First-principles data

formula, symmetry, system, theory, remark, result
Mg2TaN3, "C2/m, monoclinic", -, LDA, -, effective mass of electrons 0.39 mₑ
Ti5Ta3N4, "P4mm, tetragonal", "chlorine atom occupying a nitrogen lattice site (ClN) (site 4 of 4), 1/16 substitution", HSE06, -, density of states within about 0.4 eV of the Fermi energy 0.474 states/eV per atom
Rb2NbCl6, "Fm-3m, cubic", "antimony atom occupying a niobium lattice site (SbNb), 1/4 substitution", PET-OMat-S (machine-learned potential), -, substitution energy 1.66 eV
(110)-oriented Zr2MoAu surface, "P4/mmm, tetragonal", thickness t = 7.2 Å, r2SCAN+SOC, doubtful: it includes the strain energy of another functional's geometry, surface formation energy 1.89 J/m^2
(010)-oriented B5P2AsSb2 surface, "Imm2, orthorhombic", thickness t = 3.4 Å, HSE06, doubtful: it includes the strain energy of another functional's geometry, surface formation energy 0.85 J/m^2
(11-20)-oriented In3Cu2Co2Sb3 surface, "P3m1, trigonal", thickness t = 8.3 Å, LDA, -, work function 4.64 eV
CaVGe3, P63/mmc, "(10-10) surface, 10.6 Å film", HISS, doubtful: it includes the strain energy of another functional's geometry, surface formation energy 0.92 J/m^2
L12 USn3, -, -, HLE17, not the ground state, density of states within about 0.2 eV of the Fermi energy 2.330 states/eV per atom; mean Fermi velocity ⟨v_F⟩ 1.336 10⁵ m/s